Task: estimate the HSE06 result for MnRu$_{2}$Sn [R-3m] (using the MnRu$_{2}$Ga cell parameters).
Answer: total magnetic moment per atom 0.00 μB per atom

Task: estimate the MVS result for SrMn$_{2}$P$_{2}$ [P-3m1] (using the CaMn$_{2}$P$_{2}$ cell parameters).
Answer: theoretical energy gap 0.00 eV